tetragonal BaMnSbF (P4/nmm) by r2SCAN+U => ρ_calc 5.49 g/cm^3
monoclinic Mg4Ge2MoO11 (C2), nonmagnetic calculation by DFT (r2SCAN) => ρ_calc 2.96 g/cm^3, E_coh 5.22 eV/atom
tetragonal lanthanum fluoride selenide by hybrid DFT (HSE06) => E_form -3.23 eV/atom
tetragonal Fe2CrO4F2 (P4_2/mnm) by r2SCAN+rVV10 => mean atomic volume 10.1 Å3/atom
tetragonal LiLuGeO4 (I-4) by DFT (r2SCAN) => ρ_calc 6.81 g/cm^3, ΔE vs. competing phases 145 meV per atom, E_coh 5.59 eV/atom
orthorhombic lanthanum scandium selenide (LaScSe3) (Pnma), gap: HSE06, wavelength: 589, thickness: 500 by DFT (r2SCAN) => theoretical Kane energy at the minimum direct band gap 0.33 eV
cotunnite (lead dichloride) by G0W0@r2SCAN => offset of the lowest direct bandgap above the fundamental bandgap in one-shot GW before excitonic corrections 0.11 eV
cubic LuCuSn intermetallic (F-43m) by DFT (r2SCAN) => modulus of rigidity (G) 58 GPa, Young's modulus E 143 GPa
hexagonal YPt2Al intermetallic (P6_3/mmc) by the RPA on formation and cohesion (on PBEsol's orbitals) => energy of formation from the elements within the RPA -1.21 eV/atom
Ba9Cr8Si4O30 (R32) by r2SCAN+U => theoretical minimum vertical gap between the valence and conduction bands 1.98 eV
monoclinic thallium iodide (TlI7) (P2_1/m) by r2SCAN+rVV10 => net spin moment 0.00 Bohr magnetons per atom
orthorhombic NbNCl (Pmmn) by r2SCAN+rVV10 => E_form -1.40 eV/atom